A Si atom (in SiH2; bonded to 2 H, and to 2 O of the surface) of the adsorbed product of the step O-H* + O-SiH3* → (O)2SiH2* + H2 (earlier: SiH3(NiPr2) binds at O-H and loses NiPr2 as HNiPr2) on hydroxyl-covered (0001) face of alpha-Al<sub>2</sub>O<sub>3</sub> bearing 15.3 bridged OH groups per square nanometre (surface coverage 0.73 nm⁻²) was studied in r2SCAN+rVV10 (remark: the product may have lower forms), where its minimum Si–H bond length equals 1.49 Å, its longest Si-H bond distance equals 1.50 Å, its closest Si–O contact distance to the surface equals 1.63 Å, its Si-O bond length to surface (max) equals 1.64 Å and its height above the topmost non-hydrogen atom of the adsorbate-free surface equals 0.9 Å.
Within r2SCAN+rVV10, a Si atom (in H7NSi3; bonded to 2 H and N, and to O of the surface; one of 2 alike) of reacted trisilylamine (split into H8NSi3 (on Hf and O) and H (on Hf)) on pristine monoclinic HfO<sub>2</sub>(001) (surface coverage 0.95 nm⁻²) (remark: the surface is metastable, as it has a lower form; other products may be lower) is found to have a minimum Si–H bond length of 1.47 Å, a longest Si-H bond distance of 1.53 Å, an interatomic distance between bonded Si and N atoms of 1.70 Å, a bond length between adsorbate Si and surface O of 1.65 Å and a height above the topmost non-hydrogen atom of the adsorbate-free surface of 1.4 Å.
A Si atom (in SiH3; bonded to 3 H, and to O of the surface) of the adsorbed product of the step O-H* + SiH3(NiPr2) → O-SiH3* + HNiPr2 on α-quartz SiO2(10-10) with 7.6 vicinal silanols per nm² (coverage 0.76 per nm²) was studied in r2SCAN+rVV10 (remark: the product may have lower forms), where its minimum Si–H bond length equals 1.47 Å, its longest Si-H bond distance equals 1.48 Å, its bond length between adsorbate Si and surface O equals 1.67 Å and its height above the topmost non-hydrogen atom of the adsorbate-free surface equals 1.3 Å.
Within r2SCAN+rVV10, a Si atom (bonded to 4 H, and to 2 O of the surface) of intact adsorbed SiH4 on hydroxylated monoclinic ZrO2(-111), with 4.5 bridging OH per nm² (coverage 0.75 per nm²) (remark: a bond of the surface opens) is found to have a minimum Si–H bond length of 1.50 Å, a longest Si-H bond distance of 1.70 Å, a closest Si–O contact distance to the surface of 1.81 Å, a Si-O bond length to surface (max) of 1.82 Å and a height above the topmost non-hydrogen atom of the adsorbate-free surface of 0.7 Å.